Simulation summary

Crystal & System & Functional & Remark & Energy of the unreacted molecule adjacent to the bond vs. the isolated molecule and guest-free glass [eV] \\
\hline
amorphous Si:H at 10 at.% H concentration (cell composition H$_{12}$Si$_{108}$) & reaction Si-H + HCl → Si-Cl + H2 of one molecule with one Si-H bond, at one 1.49 Å bond picked for a low transition state, with the attacked Si bonded to H at 1.49, Si at 2.40, Si at 2.44 and Si at 2.47 Å, and the leaving H to 1 Si & PBE0-D3(BJ) on r²SCAN+rVV10 geometries & not checked against measurements; a learned potential made the glass; some cells of the glass have a lower form & -0.46 \\
bond-switching model of amorphous SiO$_{2}$ at normal density & reaction Si-O + HCl → Si-Cl + H-O of one molecule with one Si-O bond, at one 1.61 Å bond picked as typical, with the attacked Si bonded to 4 O, and the leaving O to 2 Si at an angle of 146° to the bond & r²SCAN on r²SCAN+rVV10 geometries & not checked against measurements; the glass is a bond-switching model & 0.97 \\